First-principles data

Within r2SCAN, Re substituting for In in In2Si2O7 (Fd-3m) (1 in 8) is found to have a net spin moment of the cell of 0.000 μB and a largest spin moment on one atom of 0.000 μB.